formula & system & functional & remark & result \\
\hline
O vacancy with added N near the interface of orthorhombic Hf$_{0.5}$Zr$_{0.5}$O$_{2}$(100) on amorphous Al$_{2}$O$_{3}$ & 0.7 angstroms inside the Al$_{2}$O$_{3}$ (amorphous) from interface 1 & r²SCAN & one site in one model; a metastable level in HSE06; the defect moves or rebonds away from this site; includes a wider rearrangement of the stack; the same calculation in HSE06 missed its lab check & trap level E$_{t}$(+1/0) referenced to E$_{V}$ of orthorhombic Hf$_{0.5}$Zr$_{0.5}$O$_{2}$ 2.00 eV \\
vacant O site near the interface of orthorhombic-phase Hf$_{0.5}$Zr$_{0.5}$O$_{2}$(100) on amorphous SiO$_{2}$ & 5.7 angstroms inside the SiO$_{2}$ (amorphous) from interface 1 & TASK & one site in one model; includes a wider rearrangement of the stack; the same calculation in HSE06 missed its lab check & trap level E$_{t}$(+2/0) referenced to E$_{V}$ of orthorhombic Hf$_{0.5}$Zr$_{0.5}$O$_{2}$ 3.11 eV \\